DFT results

compound, space group, system, functional, result
Mg3IrCu2, P-3m1, "(10-10) surface, 7.6 Å film", r²SCAN, mean nearest-neighbor separation 2.542 Å; film thickness (nucleus to nucleus) 7.500 Å; shortest nearest-neighbor distance 2.457 Å
Ta-W-Mo compound Ta3W2Mo, "Cmmm, #65", "(010)-oriented surface, t_film = 20.3 Å", PET-OMAD-S (machine-learned potential), surface formation energy 3.00 J m-2
Y2Zr2O7 (yttrium zirconium oxide), "C2/m, #12", "(010)-oriented surface, t_film = 9.4 Å", HSE, calculated lowest direct bandgap 5.234 eV
BaTiRhP2 (barium titanium rhodium phosphide), "I-4m2, #119", "(100)-oriented surface, t_film = 3.9 Å", PET-MAD-S 1.6 (machine-learned potential), surface formation energy 1.23 J m-2